Calculated properties

Q: What does RPBE//rev-vdW-DF2 give for CH3CH2OH(ads) on C2H5-precovered Ru(0001) with a C2H5 areal density of 4.9 × 10^14 cm⁻² (A = 1.02 nm²) (remark: the same calculation in rev-vdW-DF2 missed its lab check on clean surfaces; the layer has a lower arrangement that the search missed; the search may have missed a lower arrangement of the layer)?
A: The binding energy to the surface (negative if bound) is 0.44 eV and the adsorption energy penalty vs. the clean surface (positive = weaker binding) is 0.47 eV.

Task: estimate the rev-vdW-DF2 result for I atom adsorbed on the Pt(111) surface (remark: this method missed its lab check).
Answer: binding energy to the surface (negative if bound) -2.99 eV and E_f (vs. HI(g), H2(g)) -1.86 eV

Task: estimate the RPBE//rev-vdW-DF2 result for Si2Cl6 on the Si-terminated (112) surface of tetragonal MoSi2 bearing 1.8 C6H6 species per nm² (A = 1.65 nm²) (remark: the same calculation in rev-vdW-DF2 missed its lab check on clean surfaces).
Answer: binding energy to the surface (negative if bound) 0.44 eV

Q: What does optB88-vdW//rev-vdW-DF2 give for Ni(iPr-dad)2 adsorbed on Ni/Si-terminated NiSi(111) precovered with 2.6 Si per nm² (1.54 nm² cell, iPr-dad: 1,4-diisopropyl-1,4-diazabutadiene) (remark: the same calculation in rev-vdW-DF2 missed its lab check on clean surfaces)?
A: The binding energy to the surface (negative if bound) is -2.08 eV.

Q: What does r²SCAN+rVV10//rev-vdW-DF2 give for SiHCl3 adsorbed on Ru/Si-terminated CsCl-type RuSi(110) precovered with 2.1 tmm per nm² (0.97 nm² cell, tmm: trimethylenemethane) (remark: the same calculation in rev-vdW-DF2 missed its lab check on clean surfaces; it may split as it lands)?
A: The binding energy to the surface (negative if bound) is -0.50 eV.

Task: estimate the HSE06-D3//r²SCAN+rVV10 result for Hf(NEtMe)4 adsorbed on bare GaAs(110) (non-dissociative adsorption, θ = 0.55 nm⁻²) (remark: the same calculation in r2SCAN+rVV10 missed its lab check).
Answer: ΔE_ads (negative means binding) -2.08 eV

Task: estimate the RPBE-D3//r²SCAN+rVV10 result for H2Se adsorbate on a bare m-HfO2(-111) slab (non-dissociative adsorption, θ = 0.76 nm⁻²) (remark: not checked against measurements; at best metastable, as a reacted form is lower in r2SCAN+rVV10).
Answer: ΔE_ads (negative means binding) -0.53 eV

Q: What does HSE06-D3//r²SCAN+rVV10 give for SiHCl3 adsorbed on amorphous Al2O3 with 7.2 F per nm² (non-dissociative adsorption, θ = 0.90 nm⁻²) (remark: not checked against measurements; one small patch, and a learned potential made the glass; the surface is metastable, as it has a lower form; at best metastable, as a reacted form is lower in r2SCAN+rVV10)?
A: The ΔE_ads (negative means binding) is -0.79 eV.

Task: estimate the RPBE//rev-vdW-DF2 result for SiH4 adsorbed on Si-terminated MnP-type RhSi(011) (axes b < a < c) precovered with 4.4 PF3 per nm² (A = 1.58 nm²) (remark: the same calculation in rev-vdW-DF2 missed its lab check on clean surfaces; an adsorbed state may be short-lived; it may split as it lands).
Answer: binding energy to the surface (negative if bound) 0.13 eV

Q: What does RPBE-D3//r²SCAN+rVV10 give for WCl5 on GaN(0001) with the top Ga atoms 75% NH2- and 25% NH3-covered (non-dissociative adsorption, θ = 0.95 nm⁻²) (remark: not checked against measurements; the slab has an unscreened polarization field; a bond of the surface opens)?
A: The ΔE_ads (negative means binding) is -0.90 eV.

Task: estimate the RPBE-D3//r²SCAN+rVV10 result for Zr(NMe2)4 adsorbed on bare hexagonal La2O3(0001) (non-dissociative adsorption, θ = 0.83 nm⁻²) (remark: not checked against measurements).
Answer: ΔE_ads (negative means binding) -2.13 eV

Q: What does optB88-vdW//rev-vdW-DF2 give for SiCl4* on Mo3Si(110) (Si-terminated) with 14.8 F per nm² pre-adsorbed (A = 1.35 nm²) (remark: the same calculation in rev-vdW-DF2 missed its lab check on clean surfaces; the surface itself rearranges; the layer has a lower arrangement that the search missed; may include a further rebuilding of the surface)?
A: The binding energy to the surface (negative if bound) is -0.52 eV and the adsorption energy penalty vs. the clean surface (positive = weaker binding) is 0.02 eV.

Q: What does HSE06-D3//r²SCAN+rVV10 give for SiMe3(NMe2) adsorbed on bare anatase TiO2(001) (non-dissociative adsorption, θ = 0.78 nm⁻²) (remark: not checked against measurements; the clean slab may have lower forms; the real surface's reconstruction is left out)?
A: The ΔE_ads (negative means binding) is -2.24 eV.

Q: What does optB88-vdW//rev-vdW-DF2 give for Si3H8 on PF3-precovered (2.9 nm⁻²) Ni-terminated δ-Ni2Si(100), b<a<c (A = 1.05 nm²) (remark: the same calculation in rev-vdW-DF2 missed its lab check on clean surfaces; the layer rearranges into a higher form than its reference, and a lower one may exist; an adsorbate has partly split; it may split as it lands)?
A: The binding energy to the surface (negative if bound) is -2.90 eV and the adsorption energy penalty vs. the clean surface (positive = weaker binding) is 0.32 eV.

Task: estimate the rev-vdW-DF2 result for AlH3(N(CH3)3) adsorbed on Al-terminated γ-TiAl(110) precovered with 7.3 Br per nm² (A = 1.37 nm²) (remark: this method missed its lab check on clean surfaces; the surface itself rearranges; the layer rearranges into a lower form than its reference; an adsorbed state may be short-lived; it may split as it lands; the layer has a lower arrangement that the search missed; may include a further rebuilding of the surface).
Answer: binding energy to the surface (negative if bound) -1.97 eV and adsorption energy penalty vs. the clean surface (positive = weaker binding) -0.07 eV

Q: What does rev-vdW-DF2//r²SCAN+rVV10 give for WF6 on fluorinated wurtzite ZnO(0001) (5.6 bridging F/nm²) (non-dissociative adsorption, θ = 0.92 nm⁻²) (remark: not checked against measurements; the slab has an unscreened polarization field; at best metastable, as a reacted form is lower in r2SCAN+rVV10; a bond of the surface opens)?
A: The ΔE_ads (negative means binding) is -0.64 eV.

Q: What does ωB97M-V//r²SCAN+rVV10 give for BCl3 adsorbed on α-quartz SiO2(10-10) with 7.6 vicinal silanols per nm² (coverage 0.76 per nm², intact) (remark: the same calculation in r2SCAN+rVV10 missed its lab check)?
A: The ΔE_ads (negative means binding) is -0.75 eV.

Q: What does r²SCAN+rVV10//rev-vdW-DF2 give for CH3O-precovered (7.8 nm⁻²), Si-terminated NbSi2(10-12) with adsorbed SiH3CH3 (A = 1.53 nm²) (remark: the same calculation in rev-vdW-DF2 missed its lab check on clean surfaces; the surface itself rearranges; an adsorbed state may be short-lived)?
A: The binding energy to the surface (negative if bound) is -0.26 eV.

Q: What does rev-vdW-DF2 give for SiH2I2 on the Si-terminated (112) surface of tetragonal WSi2 bearing 4.0 N(CH3)2 species per nm² (A = 1.24 nm²) (remark: this method missed its lab check on clean surfaces)?
A: The binding energy to the surface (negative if bound) is -0.38 eV and the adsorption energy penalty vs. the clean surface (positive = weaker binding) is 0.26 eV.

Task: estimate the HSE06-D3//r²SCAN+rVV10 result for RuCp2 adsorbed on Ge(111), with one Cl on each top Ge atom (non-dissociative adsorption, θ = 0.80 nm⁻²) (remark: not checked against measurements; the gap nearly closes, so it's sensitive to the cell and method).
Answer: ΔE_ads (negative means binding) -0.49 eV

Q: What does RPBE//rev-vdW-DF2 give for Al(N(CH3)2)2(acac) adsorbed on Al/Cu-terminated θ-CuAl2(101) (acac: acetylacetonate) (remark: the same calculation in rev-vdW-DF2 missed its lab check)?
A: The binding energy to the surface (negative if bound) is -0.22 eV and the formation energy w.r.t. Al(s) + CH4(g) + H2O(g) + NH3(g) + H2(g) is 8.65 eV.

Q: What does rev-vdW-DF2 give for H2O adsorbed on Si-terminated PtSi(011) (axes b < a < c) carrying 15.8 preadsorbed Si per nm² (A = 1.58 nm²) (remark: this method missed its lab check on clean surfaces; the surface itself rearranges; the search may have missed a lower arrangement of the layer)?
A: The binding energy to the surface (negative if bound) is -0.30 eV and the adsorption energy penalty vs. the clean surface (positive = weaker binding) is 0.24 eV.

Q: What does ωB97M-V//r²SCAN+rVV10 give for ZnEt2 adsorbed on diamond(111), with one H on each top C atom (non-dissociative adsorption, θ = 1.14 nm⁻²) (remark: not checked against measurements)?
A: The ΔE_ads (negative means binding) is -0.56 eV.

Task: estimate the optB88-vdW//rev-vdW-DF2 result for Rh(acac)(cod) adsorbed on Rh(100) (acac: acetylacetonate, cod: 1,5-cyclooctadiene) (remark: the same calculation in rev-vdW-DF2 missed its lab check; some starts fell apart, so it may be short-lived).
Answer: binding energy to the surface (negative if bound) -3.23 eV and formation energy referenced to solid Rh and gas-phase CH4, H2O and H2 10.10 eV